PdNi3Ca2As4 in P-4m2 by DFT-r2SCAN → average net Bader charge per Ca atom 1.42 e, average net Bader charge per Ni atom -0.10 e, average net Bader charge per Pd atom -0.40 e, average net Bader charge per As atom -0.54 e
Co23Zr6 in Fm-3m by DFT-r2SCAN → average net Bader charge per Zr atom 1.47 e, average net Bader charge per Co atom -0.38 e
VHf6As2 in P-62m by DFT-r2SCAN → average net Bader charge per Hf atom 0.87 e, average net Bader charge per V atom -1.44 e, average net Bader charge per As atom -1.89 e
AlTa4C3 MAX phase by DFT-r2SCAN → average net Bader charge per Ta atom 1.52 e, average net Bader charge per Al atom -0.14 e, average net Bader charge per C atom -1.99 e
CeNaBrCl4 in C2/m by r²SCAN+rVV10 → average net Bader charge per Na atom 0.89 e, average net Bader charge per Ce atom 2.17 e, average net Bader charge per Br atom -0.51 e, average net Bader charge per Cl atom -0.64 e
Rb3CmF8 in I4/mmm by DFT-r2SCAN → average net Bader charge per Rb atom 0.92 e, mean net Bader charge per curium atom 2.77 e, average net Bader charge per F atom -0.69 e
HoGa6 in P4/nbm by DFT-r2SCAN → average net Bader charge per Ho atom 1.51 e, average net Bader charge per Ga atom -0.25 e
ordered Mg2.5Zn0.5N2 in Pmmn by DFT-r2SCAN → average net Bader charge per Mg atom 1.66 e, average net Bader charge per Zn atom 0.90 e, average net Bader charge per N atom -2.30 e
Ru6ScGe6 in P6/mmm by DFT-r2SCAN → average net Bader charge per Sc atom 1.64 e, average net Bader charge per Ru atom -0.35 e, average net Bader charge per Ge atom 0.08 e
LiNaGeF6 in P312 by DFT-r2SCAN → average net Bader charge per Na atom 0.92 e, average net Bader charge per Li atom 0.92 e, average net Bader charge per Ge atom 2.80 e, average net Bader charge per F atom -0.77 e
PdCuF6 in R-3 by DFT-r2SCAN → average net Bader charge per Cu atom 1.55 e, average net Bader charge per Pd atom 1.88 e, average net Bader charge per F atom -0.57 e
Na2Fe3Cl8 in R-3 by r²SCAN+U → average net Bader charge per Na atom 0.89 e, average net Bader charge per Fe atom 1.37 e, average net Bader charge per Cl atom -0.74 e
Sr8Cr3RuO16 in I422 by r²SCAN+U → average net Bader charge per Sr atom 1.59 e, average net Bader charge per Cr atom 2.01 e, average net Bader charge per Ru atom 2.04 e, average net Bader charge per O atom -1.30 e
YZn2Ga in P63/mmc by DFT-r2SCAN → average net Bader charge per Y atom 1.60 e, average net Bader charge per Zn atom -0.50 e, average net Bader charge per Ga atom -0.60 e
C12H16N6O2 in C2/c by r²SCAN+rVV10 → average net Bader charge per C atom 0.65 e, average net Bader charge per H atom 0.15 e, average net Bader charge per O atom -1.16 e, average net Bader charge per N atom -1.32 e
MnMo2S4 in C2/m by DFT-r2SCAN → average net Bader charge per Mn atom 1.26 e, average net Bader charge per Mo atom 1.25 e, average net Bader charge per S atom -0.94 e
α-AlLiH4 by DFT-r2SCAN → average net Bader charge per Li atom 0.89 e, average net Bader charge per Al atom 2.31 e, average net Bader charge per H atom -0.80 e
ZnSr2GeN in P21/m by DFT-r2SCAN → average net Bader charge per Sr atom 1.41 e, average net Bader charge per Zn atom 0.15 e, average net Bader charge per Ge atom -1.19 e, average net Bader charge per N atom -1.79 e
GaNi4La2As3 in P-4m2 by DFT-r2SCAN → average net Bader charge per La atom 1.54 e, average net Bader charge per Ni atom -0.23 e, average net Bader charge per Ga atom 0.06 e, average net Bader charge per As atom -0.74 e
Y13Gd3O24 in P1 by DFT-r2SCAN → average net Bader charge per Gd atom 2.12 e, average net Bader charge per Y atom 2.21 e, average net Bader charge per O atom -1.46 e
Sn2La6Ge in Amm2 by DFT-r2SCAN → average net Bader charge per La atom 0.95 e, average net Bader charge per Sn atom -1.87 e, average net Bader charge per Ge atom -1.94 e
ordered Ba0.25Sr0.75In in P4/mmm by DFT-r2SCAN → average net Bader charge per Ba atom 1.09 e, average net Bader charge per Sr atom 1.28 e, average net Bader charge per In atom -1.24 e
V2Ti2O7 in C2/m by r²SCAN+U → average net Bader charge per Ti atom 2.33 e, average net Bader charge per V atom 1.99 e, average net Bader charge per O atom -1.23 e
SnPuNa2S4 in P2/m by DFT-r2SCAN → average net Bader charge per Na atom 0.86 e, average net Bader charge per Pu atom 1.83 e, average net Bader charge per Sn atom 1.31 e, average net Bader charge per S atom -1.22 e